First-principles data

At the PET-OMat-S (machine-learned potential) level, triclinic AlGa₅MgN₂P₅ (space group P1) (pair in the middle configuration) shows an energy of the pair relative to the two isolated defects of -0.810 eV.

At the HSEsol level, Zr10AlSn5 (space group C2) (middle pair) (remark: doubtful: it includes the strain energy of another functional's geometry) shows an energy of the pair relative to the two isolated defects of 0.022 eV.

At the optPBE-vdW level, triclinic Cd₄Sr₆GeP₇ (space group P1) (pair in the middle configuration) (remark: doubtful: it includes the strain energy of another functional's geometry) shows an energy of the pair relative to the two isolated defects of 0.477 eV.

At the MACE-MPA-0 (machine-learned potential) level, monoclinic Ga₁₉Al₂Cu₃Ba₆ (space group C2) (pair in the middle configuration) shows an energy of the pair relative to the two isolated defects of 0.005 eV.

According to PET-OMat-S (machine-learned potential), monoclinic Ga₂Al₁₆Rh₁₅Ir₃ (space group C2/m) (far configuration) has an energy of the pair relative to the two isolated defects of 0.003 eV.

At the LDA level, Ga6Al15Si2P19 (space group P1) (far pair) (remark: doubtful: it includes the strain energy of another functional's geometry) shows an energy of the pair relative to the two isolated defects of -0.241 eV.

At the r²SCAN level, triclinic Pd₃Pt₃S₁₁Cl (space group P1) (far configuration) (remark: doubtful: it includes the strain energy of another functional's geometry) shows an energy of the pair relative to the two isolated defects of 0.059 eV.

According to PET-OMat-S (machine-learned potential), orthorhombic Ir₄Mo₁₁Cd (space group Immm) (short dopant–dopant distance) has an energy of the pair relative to the two isolated defects of -0.834 eV.

According to GGA-PBEsol, rhombohedral Sc₇Y₇Te₂Se₁₂ (space group R3) (far configuration) (remark: doubtful: the cell, or its vacuum, may be too small for this result) has an energy of the pair relative to the two isolated defects of -0.057 eV.

According to TM, monoclinic Rh₂Tl₂Cs₄BrCl₁₁ (space group Pm) (short dopant–dopant distance) (remark: doubtful: it includes the strain energy of another functional's geometry) has an energy of the pair relative to the two isolated defects of -0.002 eV.

According to PET-OMat-S (machine-learned potential), monoclinic In₂Cs₄SeCl₉ (space group Cm) (far configuration) has an energy of the pair relative to the two isolated defects of -0.194 eV.

At the PET-OMat-S (machine-learned potential) level, rhombohedral FeNb₈S₉ (space group R3m) (far configuration) shows an energy of the pair relative to the two isolated defects of 0.185 eV.